Calculated properties

YBiZrO5 (10-17) in R3m by r²SCAN+rVV10 -> surface energy 1.00 J m⁻²
NaPrSnSe3 (10-1) in Imm2 by r²SCAN+rVV10 -> surface energy 0.45 J m⁻²